Calculated properties

With LAK ΔSCF on r2SCAN geometries, we obtain for a Zn atom (neighbours O at 1.94, 1.94 and 2.01 Å; H at 1.70 Å; nearest metal In at 2.97 Å; 1.7 Å from the defect) at interstitial H (charge -1; as H on metal; nearest metals Zn at 1.7 Å, Zn at 1.8 Å, In at 2.4 Å, In at 3.2 Å and Ga at 3.2 Å) in amorphous phase of In-Ga-Zn-O with 4:2:3 cation stoichiometry (remark: not checked against measurements; a learned potential made the glass; usually not the lowest form at this charge; includes a lasting rearrangement of the glass; without the cell's charged background, about 0.2 eV higher per unit of positive charge) a Zn 2p chemical shift in binding energy, referenced to the average of all Zn sites in the defect-free film of 0.15 eV.
Calculations on silicon replacing zinc (SiZn) in zincite (ZnO) (charge +2, atom: Zn with 4 O at 1.94 to 2.14 Å, 3.3 Å from the defect) with PBEsol ΔSCF on r2SCAN geometries (remark: such values missed their lab check, which had only other elements) yield a Zn 2p core-level shift relative to the perfect crystal of 1.06 eV.
Calculations on the nearest metal to an H on metal at an O vacancy holding one H (charge +1) in amorphous phase of In-Ga-Zn-O with 3:1:2 cation stoichiometry with HSE06 ΔSCF on r2SCAN geometries (remark: not checked against measurements; a learned potential made the glass; without the cell's charged background, about 0.2 eV higher per unit of positive charge; some sites include a lasting rearrangement of the glass) yield a mean Zn 2p core-level binding-energy shift over 8 Zn sites (relative to the Zn mean in the defect-free film) of 0.28 eV, a lowest Zn 2p binding energy shift among 8 Zn sites with respect to the Zn average in the defect-free film of -0.02 eV and a ΔBE(Zn 2p) relative to the Zn mean in the defect-free film (max of 8 Zn sites) of 0.54 eV.
With r2SCAN ΔSCF, we obtain for a Zn atom (neighbours O at 1.93, 1.96, 1.99 and 2.08 Å; nearest metal Ga at 2.87 Å; 2.43 Å from the defect) at interstitial H (charge +1; as a hydroxyl; nearest metals Zn at 2.4 Å, In at 2.6 Å, In at 2.7 Å, Zn at 2.8 Å and Ga at 2.9 Å) in amorphous phase of In-Ga-Zn-O with 2:2:1 cation stoichiometry (remark: not checked against measurements; a learned potential made the glass; without the cell's charged background, about 0.2 eV higher per unit of positive charge) a Zn 2p chemical shift in binding energy, referenced to the average of all Zn sites in the defect-free film of 0.21 eV.
Calculations on a vacancy–zinc defect pair (VO–ZnGa) in InGaZnO₄ (space group P2/m) (Ga and Zn ordered in rows, charge -1, on the O site with 2 Ga at 1.88 to 2.15 Å and 2 Zn at 1.97 Å, atom: Zn with 4 O at 2.04 to 2.21 Å, part of the defect) with PBEsol ΔSCF on r2SCAN geometries (remark: such values missed their lab check, which had only other elements) yield a Zn 2p core-level shift relative to the perfect crystal of -0.41 eV.
Calculations on a Zn atom (with a share of the trapped electrons; neighbours O at 1.88, 1.92, 1.98 and 2.06 Å; nearest metal In at 2.99 Å; 2.23 Å from the defect) at an O vacancy (charge 0; the missing O was bonded to 3 In and 1 Zn; nearest metals In at 1.7 Å, In at 1.9 Å, Zn at 2.2 Å, In at 2.7 Å and In at 3.5 Å) in amorphous phase of In-Ga-Zn-O with 5:1:3 cation stoichiometry with r2SCAN ΔSCF (remark: not checked against measurements; a learned potential made the glass) yield a Zn 2p chemical shift in binding energy, referenced to the average of all Zn sites in the defect-free film of 0.11 eV.
With r2SCAN ΔSCF, we obtain for a Zn atom (with a share of the trapped electrons; neighbours O at 1.98, 2.00 and 2.07 Å; nearest metal Ga at 2.35 Å; 5.37 Å from the defect) at an O vacancy holding one H (charge -1; as H on metal; the missing O was bonded to 2 Ga and 1 Zn; nearest metals Zn at 1.6 Å, Ga at 1.8 Å, Zn at 3.0 Å, Ga at 3.2 Å and Zn at 3.3 Å) in amorphous ternary oxide containing gallium and zinc in a mole ratio of 1 to 2 (remark: not checked against measurements; a learned potential made the glass; metals trap two of the electrons, and in HSE06 such forms are almost never as stable as charge +1; without the cell's charged background, about 0.2 eV higher per unit of positive charge) a Zn 2p chemical shift in binding energy, referenced to the average of all Zn sites in the defect-free film of -0.14 eV.
With LAK ΔSCF on r2SCAN geometries, we obtain for a Zn atom (neighbours O at 1.92, 1.97, 2.10 and 2.35 Å; H at 1.64 Å; nearest metal Zn at 2.78 Å; 1.64 Å from the defect) at an O vacancy holding two H (charge 0; as two H on metals; the missing O was bonded to 1 In and 3 Zn; nearest metals Zn at 1.9 Å, Zn at 1.9 Å, In at 2.1 Å, Zn at 2.2 Å and In at 3.6 Å) in amorphous In-Ga-Zn oxide (In:Ga:Zn = 5:1:6) (remark: not checked against measurements; a learned potential made the glass) a Zn 2p chemical shift in binding energy, referenced to the average of all Zn sites in the defect-free film of -0.04 eV.
Calculations on a Zn atom (neighbours O at 1.91, 2.02 and 2.03 Å; H at 1.67 Å; nearest metal Zn at 2.86 Å; 1.67 Å from the defect) at an O vacancy holding two H (charge 0; as two H on metals; the missing O was bonded to 1 Ga and 2 Zn; nearest metals Zn at 1.8 Å, Zn at 1.9 Å, Ga at 2.4 Å, Zn at 3.3 Å and Ga at 3.3 Å) in amorphous In-Ga-Zn oxide (In:Ga:Zn = 1:1:4) with HSE06 ΔSCF on r2SCAN geometries (remark: not checked against measurements; a learned potential made the glass) yield a Zn 2p chemical shift in binding energy, referenced to the average of all Zn sites in the defect-free film of 0.48 eV.
With HSE06 ΔSCF, we obtain for a Zn atom (bonded to 4 O at 1.92 to 2.07 Å; 2.4 Å from the defect's centre; 6.1 Å into the amorphous InGaZnO4 from the interface) at an O vacancy with added H (charge +3; 6.3 Å into the amorphous InGaZnO4 from the interface) in a stack of amorphous SiO₂ on an amorphous InGaZnO₄ substrate (remark: atoms' shifts narrowly missed their lab check; one small model of the interface; includes a wider rearrangement of the stack; atoms move off their sites; the passivant doesn't stay bonded at the defect) a Zn 2p core-level shift relative to the same atom in the defect-free structure of 1.12 eV.
Calculations on a Zn atom (neighbours O at 1.95, 1.98 and 1.99 Å; H at 1.64 Å; nearest metal Zn at 2.77 Å; 1.64 Å from the defect) at an O vacancy holding two H (charge 0; as two H on metals; the missing O was bonded to 1 In and 3 Zn; nearest metals Zn at 1.9 Å, Zn at 2.1 Å, Zn at 2.2 Å, In at 2.3 Å and Zn at 3.0 Å) in amorphous ternary oxide containing indium and zinc in a mole ratio of 1 to 3 with r2SCAN ΔSCF (remark: not checked against measurements; a learned potential made the glass) yield a Zn 2p chemical shift in binding energy, referenced to the average of all Zn sites in the defect-free film of -0.01 eV.
With HSE06 ΔSCF, we obtain for a Zn atom (bonded to 4 O at 1.90 to 2.12 Å; 3.5 Å into the amorphous InGaZnO4 from the interface) in a stack of amorphous Al2O3 on amorphous InGaZnO4 (remark: atoms' shifts narrowly missed their lab check; one small model of the interface) a Zn 2p core-level shift with respect to the mean binding energy in the a-InGaZnO₄ interior of -0.32 eV.